| crystal | symmetry | system | theory | result |
|---|---|---|---|---|
| Zr6Al2CO | C2/m | +2.4% biaxial (001) strain at constant perpendicular cell length | PBEsol | density of states within about 0.2 eV of the Fermi level 0.632 states/eV per atom; energy relative to the unstrained cell 18.70 meV/atom; mean in-plane stress, positive in tension 6.944 GPa |
| GeSi7 | R3 | - | GFN1-xTB (tight binding) | volume 20.5 Å³ per atom |